Simulation summary

With PBEsol, we obtain for Ac4N2SeO2 in C2/m (remark: doubtful: the cell and its end members may not have kept one structure) an excess enthalpy over a mechanical mixture of C2/m Ac4N2O3 and C2/m Ac4N2Se3 of 62.53 meV/atom.